Simulation summary

hexagonal boron nitride, pair made of an oxygen-for-nitrogen substitution and a boron vacancy defect, at the measured lattice, charge 0, spin 1, about C2v symmetry, nucleus: N with 3 B at 1.44 to 1.45 Å, 2.37 Å from the atom with the most spin, mean of 2 alike by HSE06 => p-projected spin magnetization within the atom's PAW sphere 0.033 electrons
CoSi₂(111) (bare, Si-Co-Si termination), F atom (bonded to Ta; one of 3 alike) of intact adsorbed TaF5, adsorption density 0.91 nm⁻² by RPBE ΔSCF on r2SCAN+rVV10 geometries (remark: not checked against measurements; partly dissociated, with a bond stretched by over 18%) => ΔEB(F 1s) + Φ(adsorbate-free surface), relative to the average over 5 F bonded to Ta in gaseous TaF₅ -2.90 eV
AlN [F-43m], interstitial Li at the intrinsic stacking fault on (111), charge +1, relative to its lowest site in the bulk on the polar fault's lower-energy side by HSE06 on r2SCAN geometries (VASP) (remark: not checked against measurements; uncertain by about 0.02 eV from the potential step across the fault) => E_site (1.4 Å from the fault midplane toward the cation face, neighbors: 3 N) 0.511 eV, E_site (4.1 Å from the fault midplane toward the cation face, neighbors: 4 N) -0.003 eV
shorted parallel-plate capacitor made of (0001)-oriented WZ AlN and (101)-oriented, oxygen-terminated RuO₂ electrodes, 8 cation planes thick, rutile RuO2 strained to fit the film, single domain, polarized from bottom to top, with one N moved from the film's outermost layer into the electrode at the bottom interface, one per 50 Å², neutral cell, planes counted from the interface that the polarization points away from by r2SCAN+rVV10 (remark: not checked against measurements; an electrode reconstructed; the vacancy moved or changed its form; the defect may be spread over several sites) => layer-resolved density of states at EF for cation layer 1 0.012 per eV per cation, layer-resolved density of states at EF for cation layer 2 0.0010 per eV per cation, layer-resolved density of states at EF for cation layer 3 0.00016 per eV per cation, layer-resolved density of states at EF for cation layer 4 2.6e-05 per eV per cation, layer-resolved density of states at EF for cation layer 5 3.6e-05 per eV per cation, layer-resolved density of states at EF for cation layer 6 0.00023 per eV per cation
S-substituted AlAs (F-43m, 1.56% S occupancy on the As site, 3.4×10²⁰ cm⁻³), periodic dopants in the neutral charge state, lattice vectors of the r2SCAN-relaxed undoped host, spin-orbit effects omitted by TASK on r2SCAN geometries (remark: not checked against measurements) => change in VBM energy due to doping, with the host atom cores as reference -0.021 eV, fraction of spectral weight preserved at the valence band edge 97 %, S character of the VBM 0.2 %, EC(doped) − EC(undoped) with the host cores aligned -0.052 eV, spectral weight retained by the conduction band edge 98 %, projection of the CBM state onto S 1.9 %
orthorhombic Hf₀.₅Zr₀.₅O₂(100)/amorphous SiO₂ stack, O atom (bonded to 1 Si at 1.58 Å and 1 Hf at 2.06 Å with an angle of 98°; 5.4 Å from the defect's centre; 0.6 Å into the amorphous SiO2 from the interface) at an O vacancy with added H (charge -1; 0.3 Å into the amorphous SiO2 from the interface) in a stack by r2SCAN ΔSCF on HSE06 geometries (remark: atoms' shifts narrowly missed their lab check; one small model of the interface; the alloy is an ordered stand-in; atoms move off their sites) => O 1s chemical shift relative to the same atom in the absence of the defect -0.18 eV
hydroxylated monoclinic HfO2(-111), with 2.3 terminal OH and 2.3 bridging OH per nm², B atom (bonded to 3 H, and to O of the surface) of intact adsorbed BH3, coverage 0.76 per nm² by r2SCAN+rVV10 => min. B-H bond distance 1.20 Å, longest B–H bond length 1.26 Å, length of the B-O bond to the substrate 1.50 Å, vertical offset Δz from the highest non-H atom of the pre-adsorption surface 0.3 Å
hydroxylated In₂O₃ (bixbyite) (111), 3.4 bridging OH/nm^2, reaction O-H* + InMe2Cl → O-InMeCl* + CH4 (first ligand exchange), cell cross-section 1.78 nm² parallel to the surface by rev-vdW-DF2//r2SCAN+rVV10 (remark: r2SCAN+rVV10 missed its lab check on barriers; a higher saddle may lie on the way) => activation barrier from the adsorbed state 1.21 eV, relative energy of the transition state (zero = separated reactants) -0.55 eV, ΔE‡_rev (adsorbed products) 1.48 eV
hexagonal gallium nitride, pair made of a phosphorus-for-nitrogen substitution and the fluorine interstitial, M_tot = 0 μ_B at q = +1, M_tot = 1 μ_B at q = 0 by HSE06 + one-dimensional multiphonon theory (remark: one charge is never the lowest (negative U); one vibration describes it poorly; other routes probably dominate; such values missed their lab check badly, and real capture can be far faster) => direct multiphonon electron capture cross-section at 300 K, charge state +1 7.9e-17 cm², direct multiphonon electron capture cross-section at 150 K, charge state +1 1.4e-17 cm², direct multiphonon electron capture cross-section at 450 K, charge state +1 1.4e-16 cm², nonradiative electron capture coefficient at 300 K, direct multiphonon emission, for a center initially in charge state +1 2.1e-09 cm³/s, Ea of the electron capture cross section around 300 K, defect initially in charge state +1 0.05 eV
(101) face of alpha-cristobalite SiO₂ carrying 4.9 hydroxyls per square nanometre as single silanols, surface O atom (bonded to Si, and to Zn of the adsorbate; 0.2 Å below the adsorbate-free surface's top heavy atom) beside the adsorbed product of the step O-ZnMe* + O3 → O-Zn(OOOMe)* (earlier: ZnMe2 binds at O-H and loses Me as CH4), adsorption density 0.61 nm⁻² by r2SCAN on r2SCAN+rVV10 geometries (remark: the product may have lower forms) => ground-state Bader charge of O -1.46 e, atoms-in-molecules (AIM) charge on O with the core vacancy present and its charge counted -0.82 e
La,Cl-codoped monoclinic ZrO₂ (P21/c) with La on 3.12% of cation sites and Cl on 1.56% of anion sites, fully relaxed, single Zr₃₁LaO₆₃Cl SQS by HSE06 on r2SCAN+rVV10 geometries (remark: not checked against measurements) => calculated energy band gap (counting any defect levels) 5.25 eV
rutile-type TiO₂ with 2 substitutional Ga on the Ti sublattice and 1 vacancy on the O sublattice per 8-formula-unit cell, (101) epilayer commensurately strained on RuO₂, most stable atomic arrangement identified, sp. gr. P1 by r2SCAN+rVV10 (remark: not checked against measurements; for one orientation of the dopants; the film keeps a shear from its dopants' order) => in-plane epitaxial strain applied through basal lattice constant a (positive for tension) -2.50 %, strain applied to the film plane via the c lattice parameter (tension positive) 4.45 %
bare Rh(111), surface Rh atom (bonded to 9 Rh, and to N of the adsorbate; 0.1 Å above the adsorbate-free surface's top heavy atom; one of 3 alike) beside the adsorbed product of the step NMe2* → NMe* + CH3* (earlier: NMe2 is adsorbed alone), coverage 1.01 per nm² by r2SCAN+rVV10 (remark: the product may have lower forms) => smallest bond length d(Rh–Rh) 2.65 Å, longest Rh–Rh bond length 2.77 Å, Rh(surface)-N(adsorbate) bond distance 1.97 Å
AlF₂I* on Al-terminated D0₂₃ (tI16) ZrAl₃(110) by rev-vdW-DF2 => shortest bond between an Al atom of the adsorbate and an Al atom of the surface 2.77 Å, shortest Al–Zr bond length between adsorbate and surface 2.81 Å, shortest F–Al bond length between adsorbate and surface 1.90 Å, d_max(Al-F) within the adsorbate 1.84 Å, d(Al–I) in the adsorbate 2.58 Å
the aqueous cleavage of the Ga-N bond of GaF2(H2O)-NHGa(OH)2(H2O) (a cluster model of GaN) by water, 3 further explicit waters, in pure water, hydrolysis by PBE0-D3(BJ)/SMD//B3LYP-D4 (remark: this method missed its lab check; the change with temperature is unreliable; the metal has fewer neighbors than in many solids, so may react far more easily than its film; the metal may hold too few waters; ωB97M-V's barriers on metals are below measured ones; forms with a further bridge, which can be much lower, were left out) => log10(k_Eyring/s⁻¹) per bond at 80 °C in pure water 4.7, log10(k_Eyring/s⁻¹) per bond at 160 °C in pure water 4.5
a-InGaZnO (In:Ga:Zn = 2:3:1), O atom (bonded to 3 In; to 3 In and 1 Zn without the defect; 2.85 Å from the defect) at an O vacancy (charge +2; the missing O was bonded to 2 In, 1 Ga and 1 Zn; nearest metals In at 2.3 Å, In at 2.6 Å, Zn at 2.7 Å, Ga at 2.7 Å and In at 3.4 Å) by r²SCAN (remark: not checked against measurements; a learned potential made the glass; without the cell's charged background, about 0.2 eV higher per unit of positive charge; with the core hole its sign may differ) => O 1s BE shift (initial state only) vs. mean O BE of the defect-free film -0.13 eV, O 1s BE shift (initial state only, same atom, defective minus pristine) -0.21 eV
atomic hydrogen adsorbed on iridium (211) with oxygen preadsorbed at 9.1 atoms/nm², 1.09 nm² of surface per periodic cell by rev-vdW-DF2 (remark: the layer rearranges into a lower form than its reference; the search may have missed a lower arrangement of the layer) => shortest H–Ir bond length between adsorbate and surface 1.75 Å
SiO₂ on Si(001) with 1.5% biaxial tension, Si atom (bonded to 3 Si at 2.35 to 2.52 Å; 2.1 Å from the defect's centre; 8.6 Å into the Si from the interface) at a Si vacancy (charge 0; 7.6 Å into the Si from the interface) in a stack by HSE06 ΔSCF (remark: atoms' shifts narrowly missed their lab check; one small model of the interface; the frozen core made Si's shifts 12% too large in test molecules) => Si 2p core-level binding-energy shift ΔEB from the average peak position inside the pristine silicon 0.21 eV
gaseous nPrSH, name: 1-propanethiol by G0W0@ωB97X-D3(BJ)//ωB97X-D3(BJ) (remark: not checked against measurements) => binding energy of occupied level 10 counted down from the HOMO, degenerate levels counted once 21.4 eV, binding energy of occupied level 11 counted down from the HOMO, degenerate levels counted once 23.5 eV, binding energy of occupied level 12 counted down from the HOMO, degenerate levels counted once 25.7 eV
titanium dioxide (TiO₂) [P4₂/mnm, no. 136], cleavage fracture on (001) planes, rutile form, two Ti–O-terminated surfaces, layer spacing at the cut 1.48 Å before cleavage by r²SCAN => unrelaxed separation energy at an opening displacement of 0.15 Å 0.202 J/m2, unrelaxed separation energy at an opening displacement of 0.3 Å 0.673 J/m2, unrelaxed separation energy at an opening displacement of 0.45 Å 1.255 J/m2, unrelaxed separation energy at an opening displacement of 0.49 Å 1.417 J/m2, unrelaxed separation energy at an opening displacement of 0.6 Å 1.859 J/m2, unrelaxed separation energy at an opening displacement of 0.8 Å 2.609 J/m2
•Si≡Si3 defect near the HfO₂/Si(001) interface, 0.7 Å into the Si from interface 2, the lower (001) face of Si against HfO2, total charge 0, reaction: Si• + H2 → Si-H + H by HSE06 (remark: one path at one site in one model; the bonds that change differ from those named; this method missed its lab check) => reaction energy ΔEr with non-interacting reactants and non-interacting products 1.11 eV
wurtzite zinc oxide [P6₃mc, no. 186], pair made of an indium-for-zinc substitution and a nitrogen-for-oxygen substitution, ground-state configuration in each charge state by HSEsol (remark: not checked against measurements) => P_min (q = +1, EF at VBM), lowest principal value of the elastic dipole tensor Pij (P > 0 for expansion) 5.9 eV, elastic dipole tensor, middle principal component, q = +1, EF at VBM, positive if the defect expands the lattice 10.6 eV, largest principal value of the elastic dipole tensor in charge state +1 with the Fermi level at the VBM (positive for lattice expansion) 11.2 eV
2H-tungsten diselenide, pair made of a chlorine-for-selenium substitution and the hydrogen interstitial, 2H polytype, at the measured lattice, charge 0, Cs symmetry, local vibrational mode: the 2nd highest of 3, a bend or wag of H across its bonds to W and Cl by HSE06 => mode frequency (harmonic) 787 cm^-1
second transition structure for HO₂⁻ oxidation of the Si-Si bond in water, SiH(SiH₃)₂-SiH₃ cluster model of silicon, 2 further explicit waters, etchant at 1 mol/L, multistep oxidation; at this point: Si-O forms, Si-Si breaks, O-O breaks and H transfer by ωB97M-V/SMD//B3LYP-D4 => bond order (Wiberg) of the Si–Si linkage to the departing fragment 0.68, IAO charge on the central Si atom -0.02 e, net atomic charge of the leaving Si from IAO population analysis 0.68 e, Wiberg index of the developing Si···O bond 0.18